First-principles data

According to DFT-LDA, a neutral Bi-site vacancy (V_Bi) (site 4 of 4) in Bi4CdGa4S [Cm] (30-atom cell) has a calculated occupied-unoccupied gap of 0.000 eV.
At the HSE06 hybrid DFT level, the (10-10) face of BiF6Mo [R-3] (4.9 Å film) shows a CBM depth below vacuum of 3.18 eV.